Computed values

Mo4S3Se5 [P3m1], W substituting for Mo (site 1 of 4), 1 in 12 by DFT-PBEsol -> calculated largest gap near E_F 0.208 eV, calculated ε(lowest unoccupied) − ε(highest occupied) 0.208 eV
In2GaAlO6 [P-6m2], neutral In vacancy, 30-atom cell by PBE+D3(BJ) -> cell spin magnetic moment 3 μ_B, max. atomic spin moment m_s 0.361 μ_B
La2O2Se [P-3m1], (11-20) surface, 4.0 Å film by PBE+D3(BJ) -> ionization potential (IP) 4.4 eV
HfZrC2 [P-6m2], (11-20) surface, 8.3 Å film by DFT-r2SCAN -> calculated E_g 0.0 eV
Mo3S12W [P4] by rev-vdW-DF2 (remark: doubtful: the cell and its end members may not have kept one structure) -> mixing energy relative to WS3 and MoS3 in the P4/ncc structure -0.043 meV/atom
AsGaInN(11-20) surface [P3m1], film thickness 7.4 Å by PBE+D3 -> calculated lowest direct band-gap energy E_dir 0.544 eV
potarite (HgPd), neutral Pd antisite on the Hg site, palladium-rich, 32 atoms/cell by SevenNet-l3i5 (machine-learned potential) -> formation energy -0.4 eV
SSe2Sn2Te [Pm], sheet, 2L by r2SCAN+D3(BJ) -> cleaving energy 0.3 J/m^2
Si3GeSn2 [P3m1] by vdW-DF-cx (remark: doubtful) -> D(E) averaged from about 0.4 eV below to about 0.4 eV above E_F 0.215 states/eV per atom
B1 silver monochloride(001) surface, film thickness 11.2 Å by DFT-HSE06 -> calculated E_g 2.6 eV [measured: bulk AgCl (rock-salt, Fm-3m): band gap = 3.2 eV (300 K, indirect)]
θ-CuGa2 [P4/mmm], Pt-for-Cu substitution, substitution level 1/8 by DFT-PBE (remark: doubtful: it includes the strain energy of another functional's geometry) -> substitutional energy -1.2 eV
CoCu2Ni2 [I4/mmm] by DFT-PBEsol -> E_form 0.1 eV/atom